hcp Ru asymmetric 70° GB (10 -6 -4 1)/(8 -6 -2 -9) with interstitial C, position 79 in the MLIP stability order of 94 sites (most stable = 1), coverage of 0.99 solute atoms per nm² by LAK + Landauer transport (remark: the same calculation in r2SCAN missed its lab check on pure metals' clean boundaries) => specific resistance added to the clean boundary's 0.052 fΩ m², specific resistance 0.817 fΩ m², mean electron reflection probability (incident from the (10 -6 -4 1) grain) 53.6 %, mean electron reflection probability (incident from the (8 -6 -2 -9) grain) 59.1 %, Landauer conductance per area 0.6896 ×10¹⁵ S/m²
interstitial H at the (011) twin boundary in MnP-type NiSi, 1.51 solute atoms per nm² by PBEsol + Landauer transport (remark: the same calculation in r2SCAN missed its lab check on pure metals' clean boundaries; may not be converged) => specific resistance added to the clean boundary's -0.020 fΩ m², specific resistance 1.76 fΩ m², mean electron reflection probability 50.1 %, Landauer conductance per area 0.2843 ×10¹⁵ S/m²
CsCl-type NiAl bicrystal with Al-for-Ni substitution at its Σ5 (310)[001] symmetric tilt boundary, solute concentration per unit boundary area: 3.86 nm⁻² by LAK + Landauer transport (remark: the same calculation in r2SCAN missed its lab check on pure metals' clean boundaries; the solute changed the boundary's structure; may not be converged) => specific resistance added to the clean boundary's 0.279 fΩ m², specific resistance 0.874 fΩ m², mean electron reflection probability 46.6 %, Landauer conductance per area 0.5330 ×10¹⁵ S/m²
Cl on the Ru site at the Σ3 (111)[1-10] symmetric tilt grain boundary of CsCl-type RuAl, solute concentration per unit boundary area: 1.62 nm⁻² by r2SCAN + Landauer transport (remark: this method missed its lab check on pure metals' clean boundaries; the functionals differ widely on the added resistance; may not be converged) => specific resistance added to the clean boundary's 0.060 fΩ m², specific resistance 1.56 fΩ m², mean electron reflection probability 68.4 %, Landauer conductance per area 0.4389 ×10¹⁵ S/m²
Ag at the Σ11 (113)[1-10] symmetric tilt grain boundary in fcc Cu, substituting for Cu, 4.72 solute atoms per nm² by PBEsol + Landauer transport (remark: the same calculation in r2SCAN missed its lab check on pure metals' clean boundaries; may not be converged) => specific resistance added to the clean boundary's 0.019 fΩ m², specific resistance 0.0841 fΩ m², mean electron reflection probability 8.73 %, Landauer conductance per area 1.037 ×10¹⁵ S/m²
Si at the Σ3(112)[1-10] symmetric tilt GB in fcc Rh, on Rh sites, solute coverage 2.83 atoms/nm² by LAK + Landauer transport (remark: the same calculation in r2SCAN missed its lab check on pure metals' clean boundaries; may not be converged) => specific resistance added to the clean boundary's 0.114 fΩ m², specific resistance 0.461 fΩ m², mean electron reflection probability 51.8 %, Landauer conductance per area 1.123 ×10¹⁵ S/m²
Al at the Σ5(001) twist GB in fcc Ir, on Ir sites, solute coverage 2.71 atoms/nm² by LAK + Landauer transport (remark: the same calculation in r2SCAN missed its lab check on pure metals' clean boundaries; may not be converged) => specific resistance added to the clean boundary's 0.15 fΩ m², specific resistance 0.774 fΩ m², mean electron reflection probability 60.6 %, Landauer conductance per area 0.7839 ×10¹⁵ S/m²
Sn substituting for Si at the (011) twin boundary in C54 TiSi2, 0.88 solute atoms per nm², with a the shortest axis and c the longest by PBEsol + Landauer transport (remark: the same calculation in r2SCAN missed its lab check on pure metals' clean boundaries; may not be converged) => specific resistance added to the clean boundary's 0.032 fΩ m², specific resistance 0.815 fΩ m², mean electron reflection probability 33.3 %, Landauer conductance per area 0.4079 ×10¹⁵ S/m²
interstitial C solute at the asymmetric Σ17 grain boundary in fluorite-phase CoSi2 with boundary planes (1 -5 5) and (-7 -1 1) and misorientation angle 61.9°, position 76 in the MLIP stability order of 107 sites (most stable = 1), coverage of 0.99 solute atoms per nm² by LAK + Landauer transport (remark: the same calculation in r2SCAN missed its lab check on pure metals' clean boundaries; may depend on the cell's size; may not be converged) => specific resistance added to the clean boundary's 0.11 fΩ m², specific resistance 3.20 fΩ m², mean electron reflection probability (incident from the (1 -5 5) grain) 71.8 %, mean electron reflection probability (incident from the (-7 -1 1) grain) 71.4 %, Landauer conductance per area 0.2241 ×10¹⁵ S/m²
interstitial C at the asymmetric 52.2° grain boundary (3 -4 0)/(2 -11 10) (Σ75) in bcc Mo, site ranked 42 of 140 from the most stable by a learned potential, 0.67 solute atoms per nm² by LAK + Landauer transport (remark: the same calculation in r2SCAN missed its lab check on pure metals' clean boundaries) => specific resistance added to the clean boundary's 0.035 fΩ m², specific resistance 1.03 fΩ m², mean electron reflection probability (incident from the (3 -4 0) grain) 54.4 %, mean electron reflection probability (incident from the (2 -11 10) grain) 53.6 %, Landauer conductance per area 0.5226 ×10¹⁵ S/m²
Ru substituting for Sc at the Σ5 (310)[001] symmetric tilt grain boundary in L12 Al3Sc, 0.95 solute atoms per nm² by r2SCAN + Landauer transport (remark: this method missed its lab check on pure metals' clean boundaries; may not be converged) => specific resistance added to the clean boundary's 0.3 fΩ m², specific resistance 2.09 fΩ m², mean electron reflection probability 54.8 %, Landauer conductance per area 0.2620 ×10¹⁵ S/m²
Si substituting for Al at the (211) twin boundary in θ-CuAl2, solute concentration per unit boundary area: 2.71 nm⁻² by PBEsol + Landauer transport (remark: the same calculation in r2SCAN missed its lab check on pure metals' clean boundaries; may include another fault beside the boundary; may not be converged) => specific resistance added to the clean boundary's 0.048 fΩ m², specific resistance 0.914 fΩ m², mean electron reflection probability 47.4 %, Landauer conductance per area 0.5189 ×10¹⁵ S/m²